Computed values

Y(SeH)Se [Pmn21]; HSE06; calculated E_gap: 2.4 eV
Cl6Rb3Sc [Fm-3m]; r2SCAN+rVV10 shifted to the HSE06 gap; long-wavelength index of refraction: 1.61; optical permittivity ε_opt: 2.59; n at 589 nm: 1.63; ν_d: 39; direct absorption edge (α = 1 μm⁻¹): 5.97 eV; calculated absorption edge offset above E_g: 0.22 eV
C9H15BN8 [P-1]; r2SCAN+rVV10; density of states effective mass for electrons: 7.6 m_e; effective density of states at the conduction band edge at room temperature: 5.3e+20 per cm³; splitting between the lowest and second-lowest conduction bands: 0.02 eV; hole effective mass m_p*: 23 m_e; hole DOS effective mass: 10 m_e; valence band effective density of states N_v at room temperature: 8.3e+20 per cm³
Cu2GeO3 [Imm2]; r2SCAN; per-atom electron population of the occupied Cu(3d) states: 9.7; Cu 3d-band center vs. E_F (occupied states): -1.50 eV; per-atom electron population of the occupied Ge(4s) states: 0.6; Ge 4s-band center vs. E_F (occupied states): -10.10 eV; per-atom electron population of the occupied Ge(4p) states: 1.0; Ge 4p-band center vs. E_F (occupied states): -7.08 eV
Cs2O3Os [P6_3/mmc]; r2SCAN+rVV10; magnetic moment per atom: 0.0 μ_B/atom
SrCaBiF2 [I4mm]; r2SCAN; total DOS at the Fermi energy calculated with SOC: 0.13 per eV per atom
Dion–Jacobson O10RbSr2Ta3; HSE06; calculated E_gap: 3.5 eV
BaMnO24Sr7Ti7 [R3m]; HSE06; maximum absolute site-projected moment within Mn spheres: 2.62 μB
C12H14AgN3O3S [Pc]; r2SCAN+rVV10 shifted to the HSE06 gap; n(589 nm) at 4° from c: 1.66; refractive index n_b at 589 nm: 1.92; RI at 589 nm (almost normal to the bc plane): 2.05
CsF3Rb2 [Immm]; r2SCAN; m_e* along a: 0.46 m_e; electron effective mass m_e* along the b direction: 0.46 m_e; m_e* along c: 0.47 m_e
F6Na2PuTl [R3]; r2SCAN; magnetic moment per atom: 0.5 μ_B/atom
BrI3Pb3S [P2_1/m]; r2SCAN+SOC; magnitude of the valence-band spin splitting: 0.00 meV; spin-splitting coefficient α_VB: 0.00 eV Å; magnitude of the conduction-band spin splitting: 0.00 meV; coefficient α of the linear-in-k spin splitting in the conduction band: 0.00 eV Å
Np3S8Tl4Y [R-3m]; HSE06; calculated E_gap: 1.7 eV
Cl6O3PRe [P2_1/c]; r2SCAN+rVV10; per-atom electron population of the occupied Re(5d) states: 4.1; Re 5d-band center vs. VBM (occupied states): -4.82 eV; per-atom electron population of the occupied P(3p) states: 1.4; P 3p-band center vs. VBM (occupied states): -5.76 eV; per-atom electron population of the occupied O(2p) states: 4.6; O 2p-band center vs. VBM (occupied states): -3.33 eV
B2C2Lu [P4/mbm]; r2SCAN; Fermi-level density of states: 0.15 per eV per atom
AgP3S6 [P2/c]; r2SCAN+rVV10 shifted to the HSE06 gap; long-wavelength index of refraction: 2.70; optical permittivity ε_opt: 7.29; n at 589 nm: 2.98; birefringence in the long-wavelength limit: 0.504; optical birefringence at 589 nm: 0.762; direct absorption edge (α = 1 μm⁻¹): 2.76 eV
Br6Cs2Pb [Fm-3m]; r2SCAN+rVV10 shifted to the HSE06 gap; α_dir(589 nm): 8.0 per μm; limiting efficiency of a 0.5-micrometre-thick solar cell based on the direct absorption spectrum: 22.4 %
CuFeCl4 [P-42c]; HSE06; calculated minimum direct band gap: 1.96 eV
F5O2Ru [Immm]; r2SCAN+rVV10; highest spin moment in any atom-centred sphere: 1.63 μB
CoO5RaY2 [Immm]; r2SCAN+U; effective mass of holes in the a direction: 2.3 m_e; effective hole mass along the crystallographic c axis: 11 m_e; effective mass of holes in the b direction: 20 m_e
InZr [P4/mmm]; r2SCAN; ω_p: 5.05 eV; root-mean-square Fermi velocity: 6.11 ×10⁵ m/s; product of electrical resistivity ρ and carrier mean free path λ: 12.2 ×10⁻¹⁶ Ω m²; smallest principal plasma frequency: 4.15 eV; ħω_p (max): 5.44 eV; best-axis ρλ: 10.7 ×10⁻¹⁶ Ω m²
BaSe2Zn [Pmc2_1]; r2SCAN+SOC; magnitude of the valence-band spin splitting: 0.00 meV; spin-splitting coefficient α_VB: 0.06 eV Å; magnitude of the conduction-band spin splitting: 0.00 meV
Br6CsNaPa [P-31c]; r2SCAN+rVV10; magnetisation μ_0M: 0.031 T
C7H17NaO10 [P2_1]; r2SCAN+rVV10; calculated E_gap: 5.2 eV